DFT results

Formula & Symmetry & Method & E_form [eV atom⁻¹] \\
\hline
Ba2PdCuP2 & P-6m2 & PET-OMat-S (machine-learned potential) & -0.84 \\